{"compound": "HfZrGe₂O₈", "space_group": "No. 82", "system": "-3% uniaxial strain parallel to [001]", "method": "DFT-PBEsol", "average lateral strain [%]": 0.746}
{"compound": "Ni₄SiGe₃", "space_group": "No. 6", "system": "+2% isotropic strain within the (100) plane", "method": "DFT-PBE", "cell volume per atom [Å^3/atom]": 13.7}
{"compound": "Zr₂TiPdSi₄", "space_group": "No. 6", "system": "-3.6% isotropic strain within the (001) plane", "method": "DFT-PBEsol", "density of electronic states g(E) within roughly 0.2 eV on either side of the Fermi level [states/eV per atom]": 0.523}
{"compound": "zinc blende AlN", "method": "DFT-PBEsol", "VRH Poisson's ratio": 0.252, "empirically predicted hardness H_V [GPa]": 17.94, "longitudinal sound velocity v_l (polycrystalline) [km s⁻¹]": 10.52, "transverse elastic wave velocity in the polycrystal [km s⁻¹]": 6.051, "θ_D from the mean sound velocity [K]": 914.0, "experiment": "AlN (P63mc): Poisson's ratio 0.25 (ceramic, hot-pressed), longitudinal speed of sound 11 km/s; AlN (wurtzite, P63mc): Vickers hardness 12 GPa (ceramic, 298 K), transverse speed of sound 6333 m/s, Debye temperature 950 K (0 K, calorimetric)"}